Simulation summary

Ru (P6$_3$/mmc), Al-P complex formed by replacing two Ru atoms with one Al and one P, 96-site supercell, pair separation 4.25 Å, lattice-site separation 4.27 Å, 3 common host neighbors | r²SCAN | change in relaxation volume upon pair formation: 0.2 Å^3 | largest displacement among the host lattice atoms: 0.05 Å | Al Bader charge: 1.99 e | minimum Al-Ru distance: 2.67 Å | off-center displacement of Al: 0.00 Å | P Bader charge: -0.36 e
Cu (Fm-3m), Ni-P complex formed by replacing two Cu atoms with one Ni and one P, 108-site supercell, pair separation 4.39 Å, lattice-site separation 4.37 Å, 2 common host neighbors | r²SCAN | change in relaxation volume upon pair formation: -0.1 Å^3 | largest displacement among the host lattice atoms: 0.04 Å | Ni Bader charge: -0.06 e | minimum Ni-Cu distance: 2.51 Å | off-center displacement of Ni: 0.01 Å | P Bader charge: -0.57 e
Rh (Fm-3m), Mn_Rh + O_i defect complex, supercell of 108 sites, pair distance 4.19 Å, 1 shared host neighbour, O with 4 neighbouring Rh | r²SCAN | change in relaxation volume upon pair formation: -0.3 Å^3 | largest displacement among the host lattice atoms: 0.30 Å | Mn Bader charge: 0.88 e | minimum Mn-Rh distance: 2.52 Å | off-center displacement of Mn: 0.07 Å | O Bader charge: -0.85 e
Mo (Im-3m), Cu-Cu pair (Cu on Mo's site), 108-site supercell, 4.44 Å apart, on lattice sites 4.46 Å apart, sharing 2 host neighbours | r²SCAN | change in relaxation volume upon pair formation: 0.1 Å^3 | largest displacement among the host lattice atoms: 0.07 Å | Cu Bader charge: -0.38 e | minimum Cu-Mo distance: 2.74 Å | off-center displacement of Cu: 0.01 Å